V_O defect in the interface region of a-Al2O3 on a-InGaZnO4, 1.6 Å into the a-InGaZnO4 from interface 2 | HSE06 (remark: one site in one model; one charge is only metastable; the glass itself may hold the carrier; includes a wider rearrangement of the stack; a lower structure may be missing; this method missed its lab check) | E(+2/+1) − EV, with EV of amorphous InGaZnO4: 3.30 eV | E(+2/0) − EV, with EV of amorphous InGaZnO4: 2.76 eV